- La<sub>2</sub>SiO<sub>5</sub>(100)/Pt(111) interface: r2SCAN+rVV10 (remark: this method failed a lab check: a work of adhesion's change between two substrates) separation work 1.23 J/m2, adhesion work (no more than twice the surface energy of the metal) 1.23 J/m2, contact angle 114 degrees
- BaNb<sub>7</sub>O<sub>9</sub>(001) (P4/mmm)/ZnS(110) (F-43m) interface: r2SCAN+rVV10 (remark: this method failed a lab check: work of separation) ideal work of separation (W<sub>sep</sub>) 0.556 J/m2
- Fm-3m ScS(100) on I4/mcm Ba3SiO5(001): r2SCAN+rVV10 (remark: this method failed a lab check: work of separation) ideal work of separation (W<sub>sep</sub>) 0.968 J/m2
- LaCuOSe(102) (P4/nmm)/SrTiO<sub>3</sub>(100) (Pm-3m) interface: r2SCAN+rVV10 ideal work of separation (W<sub>sep</sub>) 1.42 J/m2, shortest interatomic distance across the interface 1.95 angstrom, interfacial dipole shift -0.465 eV
- PdSe(001) (P4<sub>2</sub>/mbc)/CaHI(001) (P4/nmm) interface: r2SCAN+rVV10 ideal work of separation (W<sub>sep</sub>) 0.456 J/m2, shortest interatomic distance across the interface 2.75 angstrom, interfacial dipole shift 0.439 eV
- HfN(100) (Fm-3m)/Lu<sub>2</sub>Si<sub>2</sub>O<sub>7</sub>(010) (C2/m) interface: r2SCAN+rVV10 (remark: this method failed a lab check: work of separation) ideal work of separation (W<sub>sep</sub>) 1.68 J/m2
- HfN(001)/Li(110) interface: r2SCAN+rVV10 separation work 1.76 J/m2, adhesion work (no more than twice the surface energy of the metal) 1.10 J/m2, contact angle 0 degrees, interfacial separation 2.18 angstrom
- PtGe<sub>2</sub>(110) (Pnnm)/BeS(110) (F-43m) interface: r2SCAN+rVV10 (remark: this method failed a lab check: work of separation) ideal work of separation (W<sub>sep</sub>) 0.355 J/m2
- TiS<sub>3</sub>(001) (P2<sub>1</sub>/m)/NaBr(110) (Fm-3m) interface: r2SCAN+rVV10 ideal work of separation (W<sub>sep</sub>) 0.260 J/m2, shortest interatomic distance across the interface 3.09 angstrom, interfacial dipole shift -0.0693 eV
- YSi<sub>2</sub>(10-10) (P6/mmm)/Co(10-10) (P6<sub>3</sub>/mmc) interface: r2SCAN+rVV10 ideal work of separation (W<sub>sep</sub>) 3.45 J/m2, shortest interatomic distance across the interface 2.24 angstrom, ΔΦ (film relative to the substrate) -0.200 eV
- ZnGeP<sub>2</sub>(101) (I-42d)/Ge(110) (Fd-3m) interface: r2SCAN+rVV10 ideal work of separation (W<sub>sep</sub>) 1.49 J/m2, shortest interatomic distance across the interface 2.30 angstrom, interfacial dipole shift -0.103 eV
- AgAlO<sub>2</sub>(11-20) (P6<sub>3</sub>/mmc)/SnO<sub>2</sub>(100) (P4<sub>2</sub>/mnm) interface: r2SCAN+rVV10 ideal work of separation (W<sub>sep</sub>) 1.49 J/m2, shortest interatomic distance across the interface 1.77 angstrom, interfacial dipole shift -1.79 eV
- BaCu<sub>4</sub>S<sub>3</sub>(010) (Cmcm)/BaSb<sub>2</sub>O<sub>6</sub>(10-11) (P-31m) interface: r2SCAN+rVV10 ideal work of separation (W<sub>sep</sub>) 0.901 J/m2, shortest interatomic distance across the interface 1.96 angstrom, interfacial dipole shift -2.05 eV
- Fm-3m Ba2MgWO6(100) on I-42d AgGaS2(101): r2SCAN+rVV10 ideal work of separation (W<sub>sep</sub>) 0.971 J/m2, shortest interatomic distance across the interface 1.80 angstrom, interfacial dipole shift -2.30 eV
- P63/mmc InSe(0001) on Fm-3m Rb2PbCl6(111): r2SCAN+rVV10 ideal work of separation (W<sub>sep</sub>) 0.222 J/m2, shortest interatomic distance across the interface 3.53 angstrom, interfacial dipole shift -0.206 eV
- Na<sub>2</sub>S(111) (Fm-3m)/PbI<sub>2</sub>(0001) (P6<sub>3</sub>mc) interface: r2SCAN+rVV10 ideal work of separation (W<sub>sep</sub>) 0.232 J/m2, shortest interatomic distance across the interface 3.60 angstrom, interfacial dipole shift -0.311 eV
- Pnma PtSi(101) on P-4m2 AlGaAs2(112) [zincblende (110)]: r2SCAN+rVV10 (remark: this method failed a lab check: work of separation) ideal work of separation (W<sub>sep</sub>) 1.64 J/m2
- GaAs(110) (F-43m)/Sr<sub>2</sub>ZnN<sub>2</sub>(001) (I4/mmm) interface: r2SCAN+rVV10 ideal work of separation (W<sub>sep</sub>) 0.524 J/m2, shortest interatomic distance across the interface 3.14 angstrom, interfacial dipole shift 2.21 eV
- Mg<sub>2</sub>SiO<sub>4</sub>(101) (Pnma)/Ge(100) (Fd-3m) interface: r2SCAN+rVV10 ideal work of separation (W<sub>sep</sub>) 1.17 J/m2, shortest interatomic distance across the interface 1.86 angstrom, interfacial dipole shift -1.48 eV
- GaAs(110) (F-43m)/HfSiO<sub>4</sub>(101) (I4<sub>1</sub>/amd) interface: r2SCAN+rVV10 ideal work of separation (W<sub>sep</sub>) 0.532 J/m2, shortest interatomic distance across the interface 1.98 angstrom, interfacial dipole shift 0.437 eV
- ZnF<sub>2</sub>(100)/Sb(0001) interface: r2SCAN+rVV10 (remark: this method failed a lab check: a work of adhesion's change between two substrates) separation work 0.220 J/m2, adhesion work (no more than twice the surface energy of the metal) 0.223 J/m2, contact angle 105 degrees
- Fm-3m La(111) on Fm-3m Au(111): r2SCAN+rVV10 ideal work of separation (W<sub>sep</sub>) 2.97 J/m2, shortest interatomic distance across the interface 2.93 angstrom, ΔΦ (film relative to the substrate) -1.90 eV
- NbTe<sub>4</sub>(100) (P4/mcc)/TaSi<sub>2</sub>(10-10) (P6<sub>4</sub>22) interface: r2SCAN+rVV10 ideal work of separation (W<sub>sep</sub>) 1.46 J/m2, shortest interatomic distance across the interface 2.53 angstrom, ΔΦ (film relative to the substrate) 0.962 eV
- Ia-3 Mg3P2(110) on Fd-3m MgAl2O4(110): r2SCAN+rVV10 ideal work of separation (W<sub>sep</sub>) 1.58 J/m2, shortest interatomic distance across the interface 1.91 angstrom, interfacial dipole shift 0.563 eV
- Bi(0001) (R-3m)/KZnF<sub>3</sub>(110) (Pm-3m) interface: r2SCAN+rVV10 (remark: this method failed a lab check: work of separation) ideal work of separation (W<sub>sep</sub>) 0.268 J/m2
- Sc<sub>2</sub>O<sub>3</sub>(110) (Ia-3)/KNdTe<sub>2</sub>(10-14) (R-3m) interface: r2SCAN+rVV10 ideal work of separation (W<sub>sep</sub>) 0.937 J/m2, shortest interatomic distance across the interface 2.42 angstrom, interfacial dipole shift -1.34 eV
- Ga<sub>2</sub>Se<sub>3</sub>(010) (Cc)/ThO<sub>2</sub>(110) (Fm-3m) interface: r2SCAN+rVV10 ideal work of separation (W<sub>sep</sub>) 1.38 J/m2, shortest interatomic distance across the interface 1.89 angstrom, interfacial dipole shift 2.88 eV
- P4/nmm WO3(001) on Fm-3m KF(100): r2SCAN+rVV10 ideal work of separation (W<sub>sep</sub>) 0.132 J/m2, shortest interatomic distance across the interface 3.07 angstrom, interfacial dipole shift 0.324 eV
- SrO(100) (Fm-3m)/AlInN<sub>2</sub>(010) (Pmc2<sub>1</sub>) [wurtzite (10-10)] interface: r2SCAN+rVV10 ideal work of separation (W<sub>sep</sub>) 1.07 J/m2, shortest interatomic distance across the interface 2.24 angstrom, interfacial dipole shift -2.40 eV
- YSi<sub>2</sub>(001) (I4<sub>1</sub>/amd)/CdCN<sub>2</sub>(01-12) (R-3m) interface: r2SCAN+rVV10 (remark: this method failed a lab check: work of separation) ideal work of separation (W<sub>sep</sub>) 0.573 J/m2
- PbS(100) (Fm-3m)/InAs(110) (F-43m) interface, coincidence cell 2: r2SCAN+rVV10 ideal work of separation (W<sub>sep</sub>) 0.581 J/m2, shortest interatomic distance across the interface 2.61 angstrom, interfacial dipole shift -0.890 eV
- InGaN<sub>2</sub>(010) (Pmc2<sub>1</sub>) [wurtzite (10-10)]/IrF<sub>3</sub>(01-12) (R-3c) interface: r2SCAN+rVV10 ideal work of separation (W<sub>sep</sub>) 1.97 J/m2, shortest interatomic distance across the interface 1.87 angstrom, interfacial dipole shift -1.76 eV